DFT-PBEsol gives germanium(IV) oxide [Pccn] (+4.5% isotropic strain within the (001) plane) (remark: doubtful) a m_h* (harmonic average over directions) of 2.474 m_0.